Simulation summary

Task: estimate the PBEsol on HSE06 geometries result for Pt_i in diamond cubic Si [Fd-3m] (charge +1, spin 1/2, about C2h symmetry, nucleus: Si with 4 Si at 2.36 to 2.37 Å, 5.96 Å from the atom with the most spin, mean of 4 alike) (remark: probably depends on the cell's size).
Answer: Voronoi spin population of the atom 0.011 electrons